First-principles data

SnTlCsSe3 (No. 2) / r2SCAN+rVV10 / net spin moment: 0.00 μB/atom
TiGdC2 (No. 166) / PBE / net spin moment: 0.00 μB/atom
CrBaNaH6 (No. 216) / r2SCAN / net spin moment: 0.00 μB/atom
CrMn3PN5 (No. 4) / r2SCAN / net spin moment: 0.20 μB/atom
CdK2SiS4 (No. 21) / HSEsol / net spin moment: 0.00 μB/atom
TaMnLiO4 (No. 74) / r2SCAN+U / net spin moment: 0.00 μB/atom
FeO (No. 62) / r2SCAN+U / net spin moment: 0.00 μB/atom
NbLiO3 (No. 136) / r2SCAN / net spin moment: 0.00 μB/atom